{"formula": "splitting of surface-bound Si₂H₆ into 2 surface-bound SiH₃ fragments on molybdenum(110) with a pre-existing chlorine coverage of 5.3 atoms per nm²", "case": "surface cell area 1.12 nm²", "xc": "harmonic transition-state theory on r2SCAN+rVV10//rev-vdW-DF2", "remark": "the same calculation in rev-vdW-DF2 missed its lab check on clean surfaces' barriers; an adsorbate has partly split; it may split as it lands; the layer rearranges into a higher form than its reference, and a lower one may exist", "log10 of the forward rate coefficient in s⁻¹ at 200 °C": 7.4, "log10 of the forward rate coefficient in s⁻¹ at 300 °C": 8.4, "log10 of the forward rate coefficient in s⁻¹ at 400 °C": 9.1}
{"formula": "dissociation of adsorbed cyclo[C(CH₂)CHCHCHCH] into cyclo[C(CH)CHCHCHCH]* and H* on Rh(211)", "xc": "harmonic transition-state theory on r2SCAN+rVV10//rev-vdW-DF2", "remark": "the same calculation in rev-vdW-DF2 missed its lab check on barriers; the slab's lower magnetic state isn't used", "log10 of the forward rate coefficient in s⁻¹ at 200 °C": 6.0, "log10 of the forward rate coefficient in s⁻¹ at 300 °C": 7.2, "log10 of the forward rate coefficient in s⁻¹ at 400 °C": 8.0, "log10 of the site-normalized backward rate constant in s⁻¹ at unit coverages, 300 °C": 7.9, "log10 of the reactive uptake coefficient per gas-surface collision at T = 300 °C": 0.0}
{"formula": "the reaction Al(CH3)3* → Al(CH3)2* + CH3* on Ru(0001) precovered with 5.9 CH3 per nm²", "case": "1.02 nm² cell", "xc": "harmonic transition-state theory on r2SCAN+rVV10//rev-vdW-DF2", "remark": "the same calculation in rev-vdW-DF2 missed its lab check on clean surfaces' barriers; the layer rearranges into a higher form than its reference, and a lower one may exist; may be too fast, as any rise to the separated fragments isn't counted", "log10 of the forward rate coefficient in s⁻¹ at 200 °C": 10.0, "log10 of the forward rate coefficient in s⁻¹ at 300 °C": 10.7, "log10 of the forward rate coefficient in s⁻¹ at 400 °C": 11.1, "log10 of the reactive sticking coefficient at 300 °C, neglecting site blocking by the layer": 0.0}
{"formula": "reaction OH* → H* + O* on Mo/Si-terminated tetragonal MoSi2(110)", "xc": "harmonic transition-state theory on RPBE//rev-vdW-DF2", "log10 of the forward rate coefficient in s⁻¹ at 200 °C": 6.3, "log10 of the forward rate coefficient in s⁻¹ at 300 °C": 7.4, "log10 of the forward rate coefficient in s⁻¹ at 400 °C": 8.3, "log10 of the site-normalized backward rate constant in s⁻¹ at unit coverages, 300 °C": 3.2}
{"formula": "Langmuir–Hinshelwood step cyclo[C(CHCH)CCHCHCH](a) + O(a) → cyclo[C(CCH)CCHCHCH](a) + OH(a) over Ir(211)", "xc": "harmonic transition-state theory on rev-vdW-DF2", "remark": "this method missed its lab check on barriers", "base-10 logarithm of the per-site forward rate constant in s⁻¹ at 200 °C and unit coverages": -7.6, "base-10 logarithm of the per-site forward rate constant in s⁻¹ at 300 °C and unit coverages": -3.9, "base-10 logarithm of the per-site forward rate constant in s⁻¹ at 400 °C and unit coverages": -1.2, "log10 of the site-normalized backward rate constant in s⁻¹ at unit coverages, 300 °C": -4.6}
{"formula": "reaction NH* + O* → OH* + N* on Si-terminated CoSi2(111) precovered with 5.4 SiCl per nm²", "case": "surface cell area 1.12 nm²", "xc": "harmonic transition-state theory on optB88-vdW//rev-vdW-DF2", "remark": "the same calculation in rev-vdW-DF2 missed its lab check on clean surfaces' barriers; a lower minimum lies just before the saddle; only an estimate, as no saddle converged", "base-10 logarithm of the per-site forward rate constant in s⁻¹ at 200 °C and unit coverages": 8.4, "base-10 logarithm of the per-site forward rate constant in s⁻¹ at 300 °C and unit coverages": 9.5, "base-10 logarithm of the per-site forward rate constant in s⁻¹ at 400 °C and unit coverages": 10.3}